DFT results

r2SCAN+D4 gives orthorhombic HgCl$_2$ in Pnma a mass density of 5.53 g/cm^3 and an energy above the lowest-energy combination of other phases of -97 meV per atom. In experiments on it, the density is 5.42 g/cm³ (293 K).

HSE06 predicts that CsScBr3 in P63/mmc has a calculated direct band gap of 1.76 eV.

r2SCAN+rVV10 gives rhombohedral CsRuCl$_6$ in R$\bar{3}$m a magnetic moment of 0.00 Bohr magnetons per atom.

r2SCAN predicts that tetragonal Ca$_3$ZnN$_4$ in P4/mmm has a volume of 15.3 A^3/atom.